r²SCAN on HSE06 geometries predicts that the vacancy–Nb complex (Vac_O–Nb_Zr) in baddeleyite (ZrO2) (charge -1, spin 1, on the O site with 4 Zr at a mean 2.21 Å, about C1 symmetry, nucleus: Zr with 7 O at 2.05 to 2.29 Å, 3.43 Å from the atom with the most spin) (remark: hardly checked against measurements for such a metal; the isotropic part lacks core polarization; in a test radical the isotropic part was over 25% off the all-electron value) has a ⁹¹Zr dipolar hyperfine term T (A∥ = a_iso + 2T) of 0.21 MHz.